formula & system & theory & remark & intensity-weighted average harmonic wavenumber [cm⁻¹] & anharmonic vibrational frequency in the Morse approximation [cm⁻¹] & harmonic wavenumber ν̃ of the deuterated analogue (D instead of H) [cm⁻¹] \\
\hline
α-cristobalite SiO2(101) with 4.9 single silanols per nm² & band of the O-H stretch of OH bonded to Si (2 modes per cell) at the reacting site before the step O-H* + Hf(MeCp)2Me(OMe) → O-Hf(MeCp)2(OMe)* + CH4, 1.6 nm² cell & r²SCAN+rVV10 & such values missed their lab check in r2SCAN+rVV10 & 3773 & 3582 & 2747 \\